- ZnSnAs$_2$(110) [I$\bar{4}$2d]/CdS(110) [F$\bar{4}$3m] interface: r²SCAN+rVV10 with HSE06 band edges (remark: not checked against measurements) valence offset (film less substrate) 1.43 eV, conduction offset (film less substrate) -0.04 eV
- CeO$_2$(111) [Fm$\bar{3}$m]/Li$_3$P(0001) [P6$_3$/mmc] interface: r²SCAN+rVV10 with HSE06 band edges valence offset (film less substrate) -2.64 eV, conduction offset (film less substrate) -0.44 eV
- SrV$_2$O$_6$(101) [Pnma]/LaAlO$_3$(110) [Pm$\bar{3}$m] interface: r²SCAN+rVV10 with HSE06 band edges valence offset (film less substrate) -0.58 eV, conduction offset (film less substrate) -1.24 eV
- InGaAs$_2$(100) [P$\bar{4}$m2] [zincblende (110)]/AlGaAs$_2$(100) [P$\bar{4}$m2] [zincblende (110)] interface: r²SCAN+rVV10 with HSE06 band edges (remark: not checked against measurements) valence offset (film less substrate) 0.43 eV, conduction offset (film less substrate) -0.76 eV